Formula  Space group  Case  Theory  Remark  Electron effective mass m* [m_0]
tetragonal Ga1 I5 Rb4  I4  -  r2SCAN  -  0.65
Na2BaP2  I4/mmm  -  r2SCAN  -  0.42
monoclinic ordered KAl0.5Ga0.5S2  C2  -  r2SCAN+D3(BJ)  -  0.37
trigonal Br6 Cs1 Ge1 Sb1  P312  -  r2SCAN  -  0.71
tetragonal ordered Mg0.2Hg0.8Se0.4Te0.6  I-4m2  -  HSE06  -  0.04
monoclinic Ba2V2O7 (barium pyrovanadate)  C2/m  -  r2SCAN  doubtful  2.61
trigonal Ba1 Ge2 Te3  P-3m1  -  PBEsol  -  0.17
rhombohedral Ag1 S1 Se1 Y1  R-3m  -  PBEsol  -  0.30
tetragonal Ag1 Ca1 Cs1 Te2  I-4m2  -  mBEEF  -  0.25
cubic Ba1 O3 P1  Fm-3m  -  PBEsol  -  0.32
PtS6F2  C2/m  -  r2SCAN+rVV10  -  1.10
LuInSe2  R3m  -  rVV10  -  0.41
monoclinic Br4 Ca1 Sn1  C2/m  -  OFR2  -  0.59
TlPS2Se2  C2  -  r2SCAN  doubtful  0.34
Ga4SnSb2Se  I-42m  -  HSE06  -  0.04
trigonal O8 Pb1 S2 Sr1  P-3m1  -  r2SCAN  doubtful  1.64
monoclinic Sc2Se3 (scandium(III) selenide)  P21/m  -  vdW-DF2  doubtful  0.95
tetragonal Ag2 Si1 Te4 Zn1  I-4  -  r2SCAN  -  0.11
Mg5SSe4  Immm  -  r2SCAN  doubtful  0.31
Al4GeO8  C2/m  -  r2SCAN  -  0.43
trigonal F1 H1 La2 S1 Se1  P3m1  superlattice, 1/1 stacking  SCAN  -  0.44
tetragonal ordered GaP0.4As0.2Sb0.4  I-4m2  -  PBEsol  doubtful: the gap is so narrow that the bands may be inverted  0.03
orthorhombic TiSiO4 (titanium orthosilicate)  Cmmm  -  PBEsol  -  0.82
rhombohedral Bi1 Ge2 Nb1 O6  R3  -  r2SCAN+rVV10  -  1.97
orthorhombic N2 O1 Ti2  Cmc21  -  AM05  -  0.93
tetragonal O6 Pb2 Si1 Ti1  P4/mmm  -  PBEsol+U  doubtful  0.66
monoclinic Lu1 O3 Y1  P21/m  -  r2SCAN+D3(BJ)  -  0.57
Sc3InGaN5  Imm2  -  LDA  doubtful  0.44
rhombohedral Cd1 Ge1 In2 O6  R-3  -  PBEsol  -  0.17
KIn3F4  Pm  -  PBEsol  -  0.50
LuNbS4  P2/c  -  vdW-DF2  -  1.15
tetragonal Ca1 Cu2 O4 Si1  I-42m  -  HLE16  -  0.46